First-principles data

formula & case & method & remark & result \\
\hline
Si(100)(2×1) with 0.5 ML OH and 0.5 ML H paired on each dimer, with OH confined to one side of the row & C atom (in a molecule with no bond to the surface; bonded to 3 H and C) of intact adsorbed SiMe3(OEt), surface concentration Γ = 0.85 nm⁻² & r2SCAN+rVV10 & the surface is metastable, as it has a lower form & bond length C-H 1.09 Å; bond length C-C 1.51 Å; height above the adsorbate-free surface's top heavy atom 2.7 Å \\
bare Mo(110) & C atom (bonded to H and 2 C, and to Mo of the surface; C-C 1.49 Å, C-surface Mo 2.09 Å; one of 2 alike) of intact adsorbed Mo(C6H6)2, coverage 0.89 per nm² & r2SCAN+rVV10 & partly dissociated, with a bond stretched by over 18% & bond length C-H 1.09 Å; height above the adsorbate-free surface's top heavy atom 2.0 Å \\
clean GaAs(110) surface & C atom (in C6H14N; bonded to 3 H and C; one of 4 alike) of the adsorbed product of the step SiH3(NiPr2) → SiH3* + NiPr2*, surface concentration Γ = 0.74 nm⁻² & r2SCAN+rVV10 & the product may have lower forms & bond length C-H 1.09 Å; bond length C-C 1.53 Å; height above the adsorbate-free surface's top heavy atom 3.3 Å \\
bare monoclinic HfO2(001) & C atom (bonded to 3 H and C; one of 2 alike) of intact adsorbed AlMe2(OiPr), coverage 0.95 per nm² & r2SCAN+rVV10 & the surface is metastable, as it has a lower form; at best metastable, as a reacted form is lower; a bond of the surface opens & bond length C-H 1.09 Å; bond length C-C 1.51 Å; height above the adsorbate-free surface's top heavy atom 2.9 Å \\
bare wurtzite ZnO(10-10) & C atom (bonded to 2 H, C and S) of intact adsorbed EtSH, coverage 0.75 per nm² & r2SCAN+rVV10 & at best metastable, as a reacted form is lower & bond length C-H 1.09 Å; bond length C-C 1.51 Å; bond length C-S 1.83 Å; height above the adsorbate-free surface's top heavy atom 2.5 Å \\
amorphous SiO$_{2}$ (OSiMe3: 2.1 nm⁻², OH: 2.1 nm⁻²) & C atom (in C2H4O; bonded to H, O and C, and to C of the surface) of reacted MeCHO (turned into C3H7O (with CH3 from the slab, on Si)), surface concentration Γ = 0.69 nm⁻² & r2SCAN+rVV10 & one small patch, and a learned potential made the glass; the surface is metastable, as it has a lower form; other products may be lower & bond length C-H 1.10 Å; bond length C-O 1.44 Å; bond length C-C 1.52 Å; bond length C-C (to the surface) 1.52 Å; height above the adsorbate-free surface's top heavy atom 0.5 Å \\
clean Cu(111) surface & C atom (bonded to 2 H and 2 C) of intact adsorbed (3-aminopropyl)triethoxysilane, surface concentration Γ = 0.67 nm⁻² & r2SCAN+rVV10 & - & bond length C-H 1.10 Å; shortest bond length C-C 1.51 Å; longest bond length C-C 1.53 Å; height above the adsorbate-free surface's top heavy atom 3.2 Å \\
bare cubic TaN(100), distorted & C atom (bonded to 3 H and C; one of 4 alike) of intact adsorbed Si(OEt)4, coverage 0.65 per nm² & r2SCAN+rVV10 & the thin slab distorts; the surface is metastable, as it has a lower form & bond length C-H 1.09 Å; bond length C-C 1.51 Å; height above the adsorbate-free surface's top heavy atom 2.8 Å \\
clean monoclinic ZrO$_{2}$($\bar{1}$11) surface & C atom (bonded to 2 H, C and Zn, and to Zr of the surface) of intact adsorbed ZnEt2, surface concentration Γ = 0.75 nm⁻² & r2SCAN+rVV10 & - & bond length C-H 1.10 Å; bond length C-C 1.53 Å; bond length C-Zn 2.03 Å; bond length C-Zr (to the surface) 2.82 Å; height above the adsorbate-free surface's top heavy atom 1.8 Å \\
Ru(0001), with a full layer of H in fcc hollows & C atom (in a molecule with no bond to the surface; bonded to 3 H and O; 3.7 Å above the adsorbate-free surface's top heavy atom; one of 3 alike) of intact adsorbed Hf(OMe)4, coverage 0.99 per nm² & r2SCAN+rVV10 & - & bond length C-H 1.10 Å; bond length C-O 1.39 Å \\
amorphous InGaZnO$_{4}$ with 6.9 OH groups/nm² & C atom (in C12H29N3Ta; bonded to 2 H, N and C; one of 4 alike) of the adsorbed product of the step O-H* + Ta(NtBu)(NEt2)3 → O-Ta(NtBu)(NEt2)2* + HNEt2, surface concentration Γ = 0.86 nm⁻² & r2SCAN+rVV10 & one small patch, and a learned potential made the glass; the surface is metastable, as it has a lower form; the product may have lower forms & bond length C-H 1.09 Å; bond length C-N 1.49 Å; bond length C-C 1.52 Å; height above the adsorbate-free surface's top heavy atom 1.5 Å \\
bare GaN(10-10) & C atom (bonded to 2 H and C, and to N of the surface) of intact adsorbed C2H4, coverage 1.01 per nm² & r2SCAN+rVV10 & - & bond length C-H 1.10 Å; bond length C-C 1.54 Å; bond length C-N (to the surface) 1.52 Å; height above the adsorbate-free surface's top heavy atom 1.5 Å \\
clean Ge(100)-p(2×2) surface with asymmetric dimers & C atom (bonded to H and 2 C, and to Ge of the surface; one of 2 alike) of intact adsorbed Ru(EtCp)2, surface concentration Γ = 0.78 nm⁻² & r2SCAN+rVV10 & partly dissociated, with a bond stretched by over 18% & bond length C-H 1.09 Å; shortest bond length C-C 1.41 Å; longest bond length C-C 1.49 Å; bond length C-Ge (to the surface) 2.34 Å; height above the adsorbate-free surface's top heavy atom 1.0 Å \\
clean Pd(111) surface & C atom (in C2H5Al; bonded to 2 H, C and Al) of reacted AlEt3 (split into C2H5Al (on Pd) and 2 × C2H5 (on Pd)), surface concentration Γ = 0.95 nm⁻² & r2SCAN+rVV10 & other products may be lower & bond length C-H 1.10 Å; bond length C-C 1.54 Å; bond length C-Al 1.96 Å; height above the adsorbate-free surface's top heavy atom 3.7 Å \\
(2×2)-O_fcc/Ir(111) at θ_O = 0.25 & C atom (in C7H9; bonded to 2 H and 2 C) of the adsorbed product of the step Ru(EtCp)2 → Ru(EtCp)* + EtCp*, surface concentration Γ = 0.98 nm⁻² & r2SCAN+rVV10 & the product may have lower forms & bond length C-H 1.10 Å; shortest bond length C-C 1.49 Å; longest bond length C-C 1.53 Å; height above the adsorbate-free surface's top heavy atom 2.3 Å \\
(111)-oriented TiN with one NH on every N site of the next growth layer & C atom (in C5H5Mg; bonded to H, 2 C and Mg; one of 5 alike) of the adsorbed product of the step N-H* + MgCp2 → N-Mg(C5H5)* + CpH, surface concentration Γ = 1.08 nm⁻² & r2SCAN+rVV10 & an idealized termination; the product may have lower forms & bond length C-H 1.08 Å; bond length C-C 1.42 Å; bond length C-Mg 2.41 Å; height above the adsorbate-free surface's top heavy atom 3.3 Å \\